DFT results

Task: estimate the DFT-r2SCAN result for Pu4O4ICl3 (I4mm).
Answer: magnetic moment 1.67 μB per atom

Q: What does BEEF-vdW give for monoclinic CsTiTe$_2$ (C2/c, monoclinic)?
A: The magnetic moment is 0.25 μB per atom.

Task: estimate the DFT-HSE06 result for a film, in (001) orientation, of FeAs (thickness ≈ 9 Å, P substituted for the outermost As).
Answer: magnetic moment 1.10 μB per atom

Task: estimate the DFT-HSE06 result for RbErO2 (R-3m).
Answer: magnetic moment 0.75 μB per atom